DFT results

With rMS-RPBEl, we obtain for Zr substituting for Ti in Ti2NbIn (space group Fm-3m) (1 in 16) a density of states within about 0.4 eV of the Fermi level of 0.947 states/eV per atom. With PET-OMat-S (machine-learned potential), we obtain for ZnMoF6 (space group R-3) a volume of 14.5 Å³/atom. Calculations on lanthanum on the strontium site (LaSr) in Sr2Pt4GaAl3 (space group C222) (1 in 6) with DFT-r2SCAN yield a density of states within about 0.4 eV of the Fermi level of 0.476 states/eV per atom. With PBEsol+SOC, we obtain for gallium on the silicon site (GaSi) in Co3Al3Si (space group R-3m) (1 in 4) (remark: doubtful) a net spin moment of the cell of 3.572 μB. Calculations on phosphorus on the nickel site (PNi) in trirutile-type NiTa2O6 (1 in 4) with DFT-PBEsol yield a substitution energy of -0.26 eV. Calculations on Ta5Ni8 (space group R-3m) with r²SCAN+rVV10 yield a density of states within about 0.4 eV of the Fermi level of 0.751 states/eV per atom. With WC, we obtain for the AuAl(001) surface (space group P4/nmm) (10.5 Å film) a surface energy of 0.97 J/m2. With DFT-PBEsol, we obtain for Pb8Se3Te2S3 (space group P2/m) a reflectance at 589 nm of 59.97 %, an extinction coefficient at 589 nm of 3.371, a refractive index at 193 nm of 1.171 and an extinction coefficient at 193 nm of 1.455. With DFT-HSE06, we obtain for the UPTe(100) surface (space group I4/mmm) (6.0 Å film) (remark: doubtful: it includes the strain energy of another functional's geometry) a surface energy of 0.71 J/m2. With DFT-r2SCAN, we obtain for a neutral nitrogen-site vacancy (VN) (site 1 of 8) in ScGa5Al2N8 (space group Cm) (32-atom cell) a net spin moment of the cell of 1 μB and a largest spin moment on one atom of 0.111 μB. Calculations on the Y2S3(010) surface (space group Pnma) (7.7 Å film) with TASK yield an electron affinity of 3.05 eV. With r²SCAN+rVV10, we obtain for the Mg3PdAu(110) surface (space group Cmcm) (9.0 Å film) a work function of 3.88 eV.